Computed values

We ran BLYP on the (100) surface of CsSrCl3 (space group P4/mbm) (3.9 Å film) and found that its ionisation energy is 5.63 eV. When ordered Zn₀.₇₅Cd₀.₂₅Se₀.₁₂₅Te₀.₈₇₅ (space group Pmm2, orthorhombic) is calculated with Stillinger-Weber (force field), the transverse sound velocity vt of the polycrystalline aggregate is 2.047 km s⁻¹ and the Debye temperature from elastic constants is 222.4 K. When Mn3Al10 (space group P63/mmc) is calculated with PET-OMat-S (machine-learned potential), the enthalpy of formation is -0.26 eV/atom. When the (001) surface plane of CrPd₃Au (space group C2/c, monoclinic) (9.0 Å slab) is calculated with DFT-PBEsol (remark: not the ground state), the calculated band gap is 0.00 eV. When a film, in (0001) orientation, of CoNi₂ (parent-cubic {111} orientation, thickness of about 12 Å, with replacement of the outermost nickel by iron) is calculated with MVS, the total magnetic moment per atom is 1.76 μB per atom. When ordered Ga₀.₂Al₀.₈Sb (space group I4̄, tetragonal) is calculated with B3LYP, the calculated max. energy gap near EF is 2.111 eV and the calculated energy gap between occupied and unoccupied states is 2.111 eV. Experiment gives Ga0.2Al0.8Sb (alloy, F-43m) a band gap of 1.49 eV (300 K, cast ingot, p-type 8.6e17 to 2.8e18 cm-3, optical). We ran DFT (r2SCAN) on the (110) surface plane of La₃Ag₂Zn (space group P4/mmm, tetragonal) (7.9 Å slab) and found that its workfunction is 3.01 eV. We ran hybrid DFT (HSE06) on ordered Mg₀.₂₅Cd₀.₅Hg₀.₂₅Te (space group I4̄, tetragonal) and found that its calculated band gap is 1.49 eV. We ran r2SCAN+SOC on V₆PtNi (space group Pm3̄, cubic) and found that its average DOS within approximately ±0.4 eV of the Fermi level is 1.176 states/eV per atom. We ran DFT (r2SCAN) on Ta₂RuNiSn₂ (space group I4̄2d, tetragonal) and found that its calculated band gap is 0.41 eV. When BiSbS₂I₂ (space group Pmn2₁, orthorhombic) is calculated with GLLB-SC, the electron effective mass is 0.40 m0. We ran hybrid DFT (HSE06) on a Ga_Cd center (next to 4 Te) in ordered Cd₀.₄Zn₀.₆S₀.₄Te₀.₆ (space group Cm, monoclinic) (on 1 of 6 sublattice sites) and found that its ΔE_sub is 0.98 eV. We ran DFT (r2SCAN) on the (112̄0) surface plane of CrTiHfN₃ (space group P3m1, trigonal) (9.2 Å slab) (remark: not the ground state) and found that its total magnetic moment per atom is 0.39 μB per atom. When the (100) surface plane of VPtGa (space group I4mm, tetragonal) (9.7 Å slab) is calculated with DFT (LDA) (remark: doubtful: it includes the strain energy of another functional's geometry), the E_surf is 2.36 J m-2. When the (100) surface of Co3Pt3Ni2 (space group Immm) (5.4 Å film) is calculated with DFT (r2SCAN), the calculated band gap is 0.00 eV. When a Pb_As center in ordered LaIr₂As₀.₅P₁.₅ (space group P4̄m2, tetragonal) (on 1 of 4 sublattice sites) is calculated with hybrid DFT (HSE06), the average DOS within approximately ±0.4 eV of the Fermi level is 0.326 states/eV per atom. We ran DFT-PBEsol on a W_Nb center in NbV₂ (space group Fd3̄m, cubic) (on 1 of 8 sublattice sites) and found that its average DOS within approximately ±0.4 eV of the Fermi level is 1.179 states/eV per atom. We ran r2SCAN+rVV10 on an Al_Ni center (site 5 of 6) in Co₅Pt₃Ni₆ (space group P3m1, trigonal) (4.17% Al doping) and found that its average DOS within approximately ±0.4 eV of the Fermi level is 0.982 states/eV per atom, its spin polarization ratio near the Fermi energy is -68.04 %, its net μ_spin per cell is 58.47 Bohr magnetons and its max. atomic spin moment ms is 2.114 Bohr magnetons. When ScRhPtIn (space group I4̄m2, tetragonal) is calculated with hybrid DFT (HSE06), the calculated band gap is 0.00 eV. When Zr₃HfTi₂Ge₂P (space group Amm2, orthorhombic) is calculated with DFT (r2SCAN), the density is 7.391 g/cm^3, the average nearest-neighbor distance is 2.666 Å, the unit-cell edge length a is 3.744 Å, the unit-cell edge length b is 12.23 Å, the unit-cell parameter c is 7.106 Å and the mean Ti–neighbor distance (12 nearest neighbors) is 2.926 Å. When La₂PtNiZn₄ (space group Amm2, orthorhombic) is calculated with DFT (r2SCAN), the unit-cell edge length a is 7.579 Å, the unit-cell edge length b is 4.123 Å, the unit-cell parameter c is 9.925 Å, the density is 8.493 g/cm^3, the average nearest-neighbor distance is 2.607 Å and the nearest-neighbor distance averaged over La atoms is 2.731 Å. We ran DFT (r2SCAN) on a neutral V_Y center in Y₂Pt₃PdGa₄ (space group P4̄m2, tetragonal) (30-atom simulation cell) and found that its average DOS within approximately ±0.4 eV of the Fermi level is 0.531 states/eV per atom. We ran rVV10 on the (100) surface plane of AuAsO₃ (space group C2/m, monoclinic) (9.7 Å slab) (remark: doubtful: it includes the strain energy of another functional's geometry) and found that its E_surf is 0.70 J m-2. When Sb substituting for Hg (site 4 of 4) in Hg7STe6 (space group I-4m2) (1 in 14) is calculated with DFT (r2SCAN), the unit-cell edge length a is 4.610 Å, the unit-cell parameter c is 45.91 Å, the average nearest-neighbor distance at the 4-coordinate dopant site is 3.006 Å and the ΔV_atom/V_atom is 2.379 %. When the (010) surface plane of ScWO₄ (space group Cmmm, orthorhombic) (6.9 Å slab) is calculated with DFT-PBEsol, the E_surf is 0.63 J m-2. When MgNi₂In (space group P6₃/mmc, hexagonal) is calculated with DFT-PBEsol, the atomic volume is 14.9 Å^3/atom. When Ga substituting for Hg in NiHgF6 (space group R-3) (1 in 4) is calculated with hybrid DFT (HSE06), the calculated max. energy gap near EF is 1.456 eV, the calculated energy gap between occupied and unoccupied states is 0.000 eV, the net μ_spin per cell is 1 Bohr magnetons and the max. atomic spin moment ms is 0.510 Bohr magnetons. We ran hybrid DFT (HSE06) on a neutral V_Cs center (6-fold site) in Cs₃CoH₆ (space group Fm3̄m, cubic) (30-atom simulation cell) and found that its calculated energy gap between occupied and unoccupied states is 1.927 eV, its net μ_spin per cell is 1 Bohr magnetons and its max. atomic spin moment ms is 1.165 Bohr magnetons. We ran PET-OMat-S (machine-learned potential) on the (110) surface of MgMnAu2 (space group Fm-3m) (6.8 Å film) and found that its E_surf is 0.89 J m-2. When the (110) surface of ScHfAu4 (space group P4/mmm) (5.0 Å film) is calculated with DFT (r2SCAN), the average nearest-neighbor distance is 2.823 Å, the film thickness (nucleus to nucleus) is 2.681 Å and the min. internuclear distance is 2.778 Å. We ran hybrid DFT (HSE06) on IrAsTe (space group P2₁3, cubic) and found that its calculated band gap is 1.46 eV. We ran DFT (r2SCAN) on a Nb_Zr center in HfZrMoZn (space group P4mm, tetragonal) (on 1 of 8 sublattice sites) and found that its ΔE_sub is 0.19 eV.